Calculated properties

Substitutional Sn on the Si site (Sn_Si) in Hf₃Si₂ in #127 (substitution level 1/12) was studied in AM05 (remark: doubtful: it includes the strain energy of another functional's geometry), where its ΔE_sub equals 1.72 eV.
Within r²SCAN+rVV10+SOC, substitutional Sn on the Zn site (Sn_Zn) in stannite-type copper zinc germanium sulfide (substitution level 1/4) (remark: doubtful: it includes the strain energy of another functional's geometry) is found to have a ΔE_sub of 2.33 eV.
Within PBEsol, Ta substituting for Cd in CdAs2 in I4122 (1 in 8) is found to have a ΔE_sub of 2.27 eV.
Within r2SCAN, substitutional Sn on the Si site (Sn_Si) in CuSc₃Si₂Zn₃ in #157 (substitution level 1/6) is found to have a ΔE_sub of 0.80 eV.
Within PET-OMat-S (machine-learned potential), Co substituting for Li in LiCa2NTe in P4/mmm (1 in 6) is found to have a ΔE_sub of 1.33 eV.
Substitutional Ge on the Al site (Ge_Al) (site 3 of 4) in Al₄As₃GaP₂ in #8 (substitution level 1/12) was studied in HSE06 (remark: doubtful: it includes the strain energy of another functional's geometry), where its ΔE_sub equals 2.37 eV.
Within HSE06, substitutional Se on the S site (Se_S) (site 2 of 2) in Cu₂HgS₃SnTe in #8 (substitution level 1/12) is found to have a ΔE_sub of -0.01 eV.
Within BEEF-vdW, substitutional In on the Al site (In_Al) in AlGa₃N₄ in #42 (substitution level 1/4) is found to have a ΔE_sub of 3.49 eV.
Within vdW-DF-cx, substitutional La on the Mo site (La_Mo) in alpha-molybdenum ditelluride (substitution level 1/8) (remark: doubtful: it includes the strain energy of another functional's geometry) is found to have a ΔE_sub of 0.28 eV.
Substitutional Ga on the B site (Ga_B) in B₂CrIr₅Sc₂ in #127 (substitution level 1/8) was studied in r2SCAN, where its ΔE_sub equals 1.68 eV.
Within PET-MAD-S 1.6 (machine-learned potential), substitutional Sn on the Ga site (Sn_Ga) in Cu₂Ga₃La in #191 (substitution level 1/18) is found to have a ΔE_sub of 0.57 eV.
Within HSE06, Au substituting for Pd (4-fold site) in Y2Pd3ZnSi4 in P-4m2 (1 in 12) is found to have a ΔE_sub of 0.95 eV.
Substitutional Ta on the Se site (Ta_Se) in AgAlO₈Se₂ in #12 (substitution level 1/8) was studied in r2SCAN, where its ΔE_sub equals -6.44 eV.
Substitutional P on the S site (P_S) (site 2 of 3) in NbS₃Se₅W₃ in #6 (substitution level 1/6) was studied in r²SCAN+SOC (remark: doubtful: it includes the strain energy of another functional's geometry), where its ΔE_sub equals 1.72 eV.
P substituting for Ge (site 1 of 5) in Sn5Ge5Si2 in P3m1 (1 in 15) was studied in LDA (remark: doubtful), where its ΔE_sub equals 0.26 eV.
Within LDA, Au substituting for Pd in SrPd4In in F-43m (1 in 16) (remark: doubtful: it includes the strain energy of another functional's geometry) is found to have a ΔE_sub of -0.12 eV.
Within WC, substitutional Ge on the P site (Ge_P) (site 3 of 3) in Al₃AsInP₃ in #25 (substitution level 1/12) (remark: doubtful: it includes the strain energy of another functional's geometry) is found to have a ΔE_sub of 2.21 eV.
Within r2SCAN, substitutional O on the F site (O_F) in FH₂K₃ in #139 (substitution level 1/9) is found to have a ΔE_sub of 4.13 eV.
Substitutional P on the Se site (P_Se) (next to 2 Cu and 2 Rh) in Cu₂RhSe₄ in #10 (substitution level 1/16) was studied in GAM, where its ΔE_sub equals 0.71 eV.
Ga substituting for Al in NiAs-type AlAs in P63/mmc (1 in 24) was studied in PBEsol, where its ΔE_sub equals 0.63 eV.
Sc substituting for Th in ThSnI6 in P-31c (1 in 4) was studied in PBEsol, where its ΔE_sub equals 1.34 eV.
Substitutional Bi on the Cd site (Bi_Cd) in zincblende cadmium selenide (substitution level 1/16) was studied in PBEsol, where its ΔE_sub equals 1.97 eV.
Substitutional Co on the Nb site (Co_Nb) in niobium monosulfide in #164 (substitution level 1/18) was studied in MACE-MPA-0 (machine-learned potential), where its ΔE_sub equals 1.15 eV.
Substitutional Zn on the Mg site (Zn_Mg) (site 1 of 2) in Ge₃In₂Mg₃N₈ in #81 (substitution level 1/6) was studied in HSE06, where its ΔE_sub equals 1.45 eV.
Within PET-MAD-S 1.6+D3(BJ) (machine-learned potential), substitutional Se on the Te site (Se_Te) in Mo₂S₃Te in #164 (substitution level 1/6) is found to have a ΔE_sub of -1.04 eV.
Within HSE06+D3(BJ), As substituting for Te (site 1 of 2) in Sn2S3Te in P1 (1 in 4) (remark: doubtful) is found to have a ΔE_sub of 0.76 eV.
Substitutional Bi on the Se site (Bi_Se) in Cd₂MgSSe₂ in #44 (substitution level 1/10) was studied in MS-PBEl (remark: doubtful: it includes the strain energy of another functional's geometry), where its ΔE_sub equals 2.99 eV.
Within TM, substitutional Pt on the Au site (Pt_Au) (next to 6 Au and 6 Cu) in Au₇Cu₂ in #162 (substitution level 1/21) (remark: doubtful: it includes the strain energy of another functional's geometry) is found to have a ΔE_sub of -0.21 eV.
Within HSE06, Ir substituting for Pt in RhPt3Al4 in R3 (1 in 12) is found to have a ΔE_sub of 0.60 eV.
Within HSE06, Al substituting for Si in Zr5Si3 in P-31m (1 in 18) is found to have a ΔE_sub of 1.33 eV.
Within PET-OMat-S (machine-learned potential), substitutional Ge on the Ga site (Ge_Ga) (next to 5 Ga) in CeGa₆Pd in #123 (substitution level 1/24) is found to have a ΔE_sub of 0.17 eV.
Substitutional Sr on the Pa site (Sr_Pa) in protactinium diphosphide in #129 (substitution level 1/8) was studied in MACE-MPA-0 (machine-learned potential), where its ΔE_sub equals 1.74 eV.